Q: What does HSE06 give for a substitutional chromium impurity at the zirconium site in m-ZrO$_{2}$ (charge +1, spin 1/2, about C1 symmetry, nucleus: Cr with 6 O at 1.62 to 2.28 Å, part of the defect and with the most spin) (remark: transition-metal guests' couplings missed their lab check; the orbital term is left out, and may be large)?
A: The isotropic ⁵³Cr hyperfine coupling a is 26.9 MHz and the axial ⁵³Cr hyperfine coupling b (A∥ = a + 2b) is 27.5 MHz.

Task: estimate the PBEsol on HSE06 geometries result for the zinc-chromium pair (Zn$_{Si}$–Cr$_{i}$) in diamond cubic Si (charge 0, spin 2, about Cs symmetry, nucleus: Cr with 1 Zn at 2.45 Å and 9 Si at 2.54 to 2.84 Å, part of the defect and with the most spin) (remark: transition-metal guests' couplings missed their lab check; the orbital term is left out, and may be large).
Answer: isotropic ⁵³Cr hyperfine coupling a 11.5 MHz and axial ⁵³Cr hyperfine coupling b (A∥ = a + 2b) -2.10 MHz